DFT results

compound; case; method; remark; isotropic hyperfine parameter a for ¹¹B [MHz]; A_dip(¹¹B) (A∥ = A_iso + 2A_dip) [MHz]
h-BN; defect pair of carbon substituting for boron and a boron vacancy defect (C_B–Vac_B), at the measured lattice, charge 0, spin 1, about Cs symmetry, nucleus: B with 3 N at 1.40 to 1.45 Å, 1.4 Å from the atom with the most spin; r2SCAN on HSE06 geometries; "not fully relaxed; in a test radical the isotropic part was over 25% off the all-electron value"; -7.36; 3.42